[HSE06] C2 Hf4 In1 P1 [P-6m2]: lowest optical phonon frequency at Γ (imaginary shown as negative) = 67.50 cm⁻¹
[r2SCAN] Ti2Se (titanium selenide) [P6_3/mmc]: lowest optical phonon frequency at Γ (imaginary shown as negative) = 99.17 cm⁻¹
[r2SCAN] Ba-Pd compound Ba2Pd [I4/mmm]: lowest optical phonon frequency at Γ (imaginary shown as negative) = 28.26 cm⁻¹
[HSE06+D3(BJ)] Ca2AsPS6 [R3]: lowest optical phonon frequency at Γ (imaginary shown as negative) = 47.43 cm⁻¹